Computed values

GeSiO4 (Cmmm), at 8 GPa / DFT-PBE / distance from silicon to the furthest atom in its first coordination sphere 1.798 Å / ΔV/V -3.139 %
NiSi (Pmmn), -4.5% uniaxial strain along [001] / DFT-r2SCAN / distance from silicon to the furthest atom in its first coordination sphere 2.625 Å / mean lateral strain ε_lat 1.558 %
ordered Ge₀.₂₅Si₀.₇₅O₂ (Fmm2) / DFT-r2SCAN / distance from silicon to the furthest atom in its first coordination sphere 1.613 Å
ordered PtSi₀.₂₅Ge₀.₇₅ (Pm), -0.5% (010) biaxial strain / DFT-PBEsol / distance from silicon to the furthest atom in its first coordination sphere 2.620 Å / relative change in the (010) interplanar spacing 0.621 %
ZrPtSi2 (Pmc21) / DFT-PBEsol / distance from silicon to the furthest atom in its first coordination sphere 3.049 Å
Ge₂SiN₄ (P2₁/m), -1% strain applied along the [100] axis / DFT-PBEsol / distance from silicon to the furthest atom in its first coordination sphere 1.767 Å / mean lateral strain ε_lat 0.301 %
ordered Ge₀.₈Si₀.₂ (C2/m), +0.8% (100) biaxial strain / DFT-PBE / distance from silicon to the furthest atom in its first coordination sphere 2.460 Å / relative change in the (100) interplanar spacing -0.359 %
TiGeSi (C2/c), +1% strain applied along the [100] axis / DFT-PBE / distance from silicon to the furthest atom in its first coordination sphere 2.867 Å / mean lateral strain ε_lat -0.152 %
HfTa₂Si₆ (C222) / DFT-PBE / distance from silicon to the furthest atom in its first coordination sphere 3.386 Å
ZrTiSi4 (C2/m), +0.8% biaxial strain in the (100) plane / DFT-PBEsol / distance from silicon to the furthest atom in its first coordination sphere 2.876 Å / relative change in the (100) interplanar spacing -0.595 %
TiPdSi₂ (Pmn2₁), +0.5% strain applied along the [001] axis / DFT-PBEsol / distance from silicon to the furthest atom in its first coordination sphere 3.228 Å / mean lateral strain ε_lat -0.152 %
Ni4GeSi3 (Pm), -0.8% biaxial strain in the (001) plane / DFT-PBE / distance from silicon to the furthest atom in its first coordination sphere 2.723 Å / relative change in the (001) interplanar spacing 0.860 %
ordered Co₂Hf₀.₅Zr₀.₅Si₂ (C2/m), +2% (100) biaxial strain / DFT-PBE / distance from silicon to the furthest atom in its first coordination sphere 2.336 Å / relative change in the (100) interplanar spacing -1.605 %
GeSi2N4 (P21/m), -3.6% biaxial strain in the (001) plane / DFT-PBEsol / distance from silicon to the furthest atom in its first coordination sphere 1.737 Å / relative change in the (001) interplanar spacing 2.779 %
ZnB₂CSi (Pmn2₁), -1.2% strain applied along the [100] axis / DFT-PBEsol / distance from silicon to the furthest atom in its first coordination sphere 2.104 Å / mean lateral strain ε_lat 0.240 %
Ti3PtSi4 (Pm), -0.8% biaxial strain in the (001) plane / DFT-PBEsol / distance from silicon to the furthest atom in its first coordination sphere 2.808 Å / relative change in the (001) interplanar spacing 1.172 %
SiGe (Cm), +2% biaxial strain in the (001) plane / DFT-PBE / distance from silicon to the furthest atom in its first coordination sphere 2.475 Å / relative change in the (001) interplanar spacing -0.769 %
orthorhombic SiS₂, +0.8% (001) biaxial strain / PBE+D3(BJ) / distance from silicon to the furthest atom in its first coordination sphere 2.142 Å / relative change in the (001) interplanar spacing -0.007 %
FeB-type HfSi (Pnma), -1% biaxial strain in the (001) plane / DFT-PBE / distance from silicon to the furthest atom in its first coordination sphere 2.882 Å / relative change in the (001) interplanar spacing 0.540 %
ordered TiGe₀.₂₅Si₁.₇₅ (C2), +1.5% strain applied along the [001] axis / DFT-PBEsol / distance from silicon to the furthest atom in its first coordination sphere 3.237 Å / mean lateral strain ε_lat -0.208 %
CoNiGeSi (Pm), -1.6% uniaxial strain along [100] / DFT-PBE / distance from silicon to the furthest atom in its first coordination sphere 2.737 Å / mean lateral strain ε_lat 0.764 %
ordered Sn₀.₂₅Si₀.₇₅O₂ (Cmmm) / DFT-PBEsol / distance from silicon to the furthest atom in its first coordination sphere 1.900 Å
ordered Sn₀.₅Si₀.₅O₂ (Cc), -0.5% strain applied along the [100] axis / DFT-PBE / distance from silicon to the furthest atom in its first coordination sphere 1.641 Å / mean lateral strain ε_lat 0.240 %
GeSi₂O₆ (C2), -1.2% strain applied along the [001] axis / DFT-PBEsol / distance from silicon to the furthest atom in its first coordination sphere 1.631 Å / mean lateral strain ε_lat 0.273 %